Calculated properties

Compound & Symmetry & lab value & Functional & Heat of formation [eV atom⁻¹] \\
\hline
Nb$_{2}$VC$_{2}$ & No. 12 & - & r2SCAN meta-GGA & -0.6 \\
Ca$_{2}$Pd$_{6}$Be & No. 225 & - & r2SCAN meta-GGA & -0.7 \\
Y$_{3}$RuO$_{7}$ & No. 20 & - & r2SCAN meta-GGA & -3.1 \\
Al$_{6}$C$_{3}$N$_{2}$ & No. 166 & - & r2SCAN meta-GGA & -0.7 \\
SrCaCd$_{2}$O$_{4}$ & No. 166 & - & r2SCAN meta-GGA & -2.2 \\
FeAlSi & No. 64 & - & r2SCAN meta-GGA & -0.1 \\
CdSnGeAsP & P1 & - & r²SCAN+rVV10 & -0.1 \\
Sc$_{2}$GeTe$_{4}$ & No. 12 & - & r²SCANh & -1.0 \\
Sc$_{2}$SeS$_{2}$ & No. 71 & - & r²SCAN+rVV10 & -2.1 \\
Sc$_{5}$Hf$_{5}$Ge$_{6}$ & No. 38 & - & r2SCAN meta-GGA & -0.8 \\
Pd2Ge & Pnma & - & r2SCAN meta-GGA & -0.5 \\
CdAlSbS & No. 9 & - & r²SCAN+rVV10 & -0.5 \\
CsSO2F & Pnma & - & HSE06 hybrid DFT & -1.8 \\
Cu$_{2}$CdSiSe$_{4}$ & No. 121 & - & r2SCAN meta-GGA & -0.5 \\
Cu$_{2}$AlBSe$_{4}$ & No. 82 & - & HSE06 hybrid DFT & -0.5 \\
LiH (lithium hydride) & No. 225 & formation enthalpy = -90.5 kJ/mol (rock-salt, 298 K) & r2SCAN meta-GGA & -0.5 \\